DFT results

* monoclinic LiH3NI (P21, #4), neutral hydrogen vacancy (V_{H}) (site 1 of 3), 24-atom supercell: PBE0 theoretical highest occupied to lowest unoccupied eigenvalue gap 3.348 eV, M_tot per cell 1 Bohr magnetons
* In2Cs2As2S, film, in (110) orientation,, film thickness ~12 Å, plane indexed on the ordered lattice, Tl replacing the outermost Cs atoms: hybrid DFT (HSE06) theoretical minimum direct energy gap 1.978 eV
* Mo3Al8 (C2/m), (100) surface, 13.5 Å film: hybrid DFT (HSE06) (remark: doubtful: it includes the strain energy of another functional's geometry) surface formation energy 2.6 J m-2
* monoclinic Co2TeO3Cl2 (P21/m, #11): N12 largest single-site spin moment (m_max) 2.468 Bohr magnetons
* triclinic Cd6S4SeTe (P1, #1), zinc-on-cadmium substitution (Zn_{Cd}) (next to 3 S and 1 Se), site fraction 1/24: DFT-LDA theoretical highest occupied to lowest unoccupied eigenvalue gap 0.053 eV
* orthorhombic Fe2LaAsN (Cmcm, #63): DFT (r2SCAN) bulk modulus K 160 GPa
* orthorhombic GaZn3Au4Ca2 (C222, #21), silver-on-gold substitution (Ag_{Au}) (site 3 of 3), site fraction 1/12: DFT (r2SCAN) cell length a 5.993 Å, unit cell dimension b 5.981 Å, unit-cell edge length c 11.17 Å, ⟨d⟩ from the doped site to its 5 NNs 2.617 Å, lattice volume change on a per-atom basis -0.090 %
* Rb2AgCl7 (C2/m), (010) surface, 6.9 Å film: DFT (r2SCAN) electron affinity 6.2 eV
* Co4Ni5 (I4/mmm): r2SCAN+rVV10 (remark: doubtful: it includes the strain energy of another functional's geometry) heat of formation 0.0 eV atom⁻¹
* monoclinic Ga3Ag2Y2 (C2/m, #12): DFT (r2SCAN) elastic Debye temperature θD 305.9 K
* (100) orthorhombic Cu2SiSe3 surface (Cmc21, #36), thickness t = 11.5 Å: DFT-LDA electron affinity 3.8 eV
* orthorhombic Be4SO3 (Imma, #74): hybrid DFT (HSE06) theoretical band gap 5.5 eV